Task: estimate the LDA result for CaMoO4 (P21/c).
Answer: formation energy per atom -2.48 eV atom⁻¹
Experiment gives CaMoO4 (I41/a) a formation enthalpy of -1541.4 kJ/mol (single crystal, 298 K).

Q: What does PET-MAD-S 1.6 (machine-learned potential) give for F6 Ga1 Rb1 Sn1 (P1, no. 1) (remark: doubtful)?
A: The formation energy per atom is -2.81 eV atom⁻¹.

Task: estimate the r²SCAN+D3(BJ) result for As4 In5 P1 (I-4m2, no. 119).
Answer: formation energy per atom -0.36 eV atom⁻¹

Q: What does SCAN give for In1 O3 Sc1 (R-3, no. 148) (remark: doubtful: it includes the strain energy of another functional's geometry)?
A: The formation energy per atom is -2.87 eV atom⁻¹.

Q: What does HSE06 give for Au1 In1 Sn1 (Ima2, no. 46)?
A: The formation energy per atom is -0.10 eV atom⁻¹.

Q: What does PBEsol give for Ba1 Ir2 Sb2 (I4/mmm, no. 139)?
A: The formation energy per atom is -0.45 eV atom⁻¹.

Q: What does vdW-DF-cx give for Al5 Pd1 Y1 (P4/mmm, no. 123) (remark: doubtful: it includes the strain energy of another functional's geometry)?
A: The formation energy per atom is -0.52 eV atom⁻¹.

Task: estimate the PBEsol result for SrPbHf2S4O2 (Imm2).
Answer: formation energy per atom -1.98 eV atom⁻¹

Task: estimate the PBEsol result for Ba2Y2AgAuSe2Te4 (Amm2).
Answer: formation energy per atom -1.37 eV atom⁻¹

Q: What does optPBE-vdW give for Ga1 S1 Si1 (R-3m, no. 166)?
A: The formation energy per atom is -0.49 eV atom⁻¹.

Task: estimate the AM05 result for Cd4S3Se (I4/mmm).
Answer: formation energy per atom -0.45 eV atom⁻¹

Task: estimate the r2SCAN result for Bi2 Ca1 (Cmcm, no. 63).
Answer: formation energy per atom -0.62 eV atom⁻¹

Task: estimate the LDA result for As2 Ca1 (P2_1/m, no. 11) (remark: doubtful: it includes the strain energy of another functional's geometry).
Answer: formation energy per atom -0.77 eV atom⁻¹

Task: estimate the PBEsol result for Cd1 S1 Se2 Zn2 (Cc, no. 9).
Answer: formation energy per atom -0.67 eV atom⁻¹

Task: estimate the vdW-DF3-opt2 result for BaCuZnAl (R3m).
Answer: formation energy per atom -0.24 eV atom⁻¹

Task: estimate the MACE-MPA-0 (machine-learned potential) result for Rh2 Ta1 W5 (P-4m2, no. 115).
Answer: formation energy per atom -0.02 eV atom⁻¹

Task: estimate the r2SCAN result for Hg1 K1 Te1 Tl1 (F-43m, no. 216).
Answer: formation energy per atom -0.58 eV atom⁻¹

Task: estimate the r2SCAN result for Ba1 Mn1 P1 (P4/nmm, no. 129) (remark: doubtful).
Answer: formation energy per atom -0.77 eV atom⁻¹

Task: estimate the TM result for Ge2 La1 Ni1 Ru1 (I-4m2, no. 119).
Answer: formation energy per atom -0.70 eV atom⁻¹

Q: What does r²SCAN+SOC give for TaGa2Al3 (P-4m2)?
A: The formation energy per atom is -0.12 eV atom⁻¹.

Task: estimate the RPA@r²SCAN result for Al2Ga2P3As (P3m1).
Answer: formation energy per atom -0.62 eV atom⁻¹

Q: What does BEEF-vdW give for Ba1 Ir1 (R-3m, no. 166)?
A: The formation energy per atom is -0.25 eV atom⁻¹.

Task: estimate the PET-OMat-S (machine-learned potential) result for Al2 B1 Ga1 P4 (R3m, no. 160).
Answer: formation energy per atom -0.33 eV atom⁻¹

Task: estimate the PET-MAD-S 1.6 (machine-learned potential) result for Br3 In1 Sn1 (C2/m, no. 12).
Answer: formation energy per atom -0.90 eV atom⁻¹

Task: estimate the PBEsol result for Al3 Pt1 Zr2 (Cmmm, no. 65).
Answer: formation energy per atom -0.68 eV atom⁻¹

Q: What does r2SCAN give for In1 S1 Te1 (Cmcm, no. 63)?
A: The formation energy per atom is -0.46 eV atom⁻¹.

Q: What does rVV10 give for As1 Sb3 Se2 Te4 (R3m, no. 160)?
A: The formation energy per atom is -0.14 eV atom⁻¹.

Q: What does MS2 give for Cu1 Pt2 Zn1 (I-4m2, no. 119)?
A: The formation energy per atom is -0.25 eV atom⁻¹.

Q: What does PBEsol give for Ca1 La1 Lu1 Zn1 (I4/mmm, no. 139)?
A: The formation energy per atom is -0.08 eV atom⁻¹.

Task: estimate the SevenNet-l3i5 (machine-learned potential) result for B2 Co2 Sc1 (Fddd, no. 70) (remark: doubtful: it relaxed to a cell whose proportions differ from the given one's by over 8%).
Answer: formation energy per atom -0.54 eV atom⁻¹

Task: estimate the HSE06 result for Al1 Cu5 Hf1 (P4/mmm, no. 123) (remark: doubtful: it includes the strain energy of another functional's geometry).
Answer: formation energy per atom 0.12 eV atom⁻¹

Q: What does r2SCAN give for Cu1 In2 Nb1 (P4/mmm, no. 123)?
A: The formation energy per atom is -0.02 eV atom⁻¹.